Q: What does DFT-PBEsol give for ordered KLi4Ta0.5Nb0.5O5 [P1, No. 1] (remark: doubtful)?
A: The harmonic mean of the directional hole effective masses is 2.485 m_0.

Task: estimate the DFT-PBE result for Na3AgTa2Sb2O12 [R3, No. 146].
Answer: harmonic mean of the directional hole effective masses 2.258 m_0 and formation energy referenced to the R-3 phases of Ag2TaSbO6 and Na2TaSbO6 -0.546 meV atom⁻¹

Task: estimate the DFT-PBEsol result for Mg3SeO6 [R-3, No. 148] (remark: doubtful).
Answer: harmonic mean of the directional hole effective masses 3.710 m_0

Task: estimate the DFT-PBEsol result for Cs3P2Cl9 [P-3m1, No. 164].
Answer: harmonic mean of the directional hole effective masses 0.919 m_0